DFT results

Within hybrid DFT (HSE06), InY4Ga3 (space group P4/mmm) is found to have a D(E) averaged from about 0.2 eV below to about 0.2 eV above E_F of 0.402 states/eV per atom.

InNi2Pt3 (space group P4/mmm, No. 123) was studied in vdW-DF-C09, where its D(E) averaged from about 0.2 eV below to about 0.2 eV above E_F equals 1.197 states/eV per atom, its spin polarization around the Fermi energy equals -28.60 % and its largest atomic spin magnetic moment equals 0.460 Bohr magnetons.